We ran HSE06 on r2SCAN geometries on the nearest metal to an H on metal at an O vacancy holding one H (charge -1; with two electrons trapped on metals) in amorphous InGaZnO4 of low density (4.75 g/cm³) (remark: such values missed their lab check; a learned potential made the glass; some sites may ionize in a larger cell; most sites are probably less stable than at charge +1) and found that its magnitude of the ⁶⁷Zn quadrupole coupling constant C_Q, averaged over 4 sites where the metal is Zn is 35.2 MHz, its 4-site minimum of the magnitude of C_Q = eQV_zz/h for Zn-67 where the atom in question is Zn is 22.2 MHz, its maximum magnitude of the ⁶⁷Zn quadrupolar coupling constant C_Q over 4 sites where that atom is Zn is 52.3 MHz and its standard deviation (1σ) of the magnitude of the ⁶⁷Zn quadrupolar coupling constant C_Q over 4 Zn sites is 13.0 MHz.